DFT results

tetragonal GaAgS$_{2}$ by DD-r2SCANH with spin-orbit coupling -> calculated energy gap 2.59 eV; vs measured: band gap 2.6 eV
trigonal In$_{2}$Mg$_{2}$Se$_{5}$ [#164] by strained cells' stresses (r2SCAN+rVV10) -> longitudinal elastic stiffness given to AMSET 61 GPa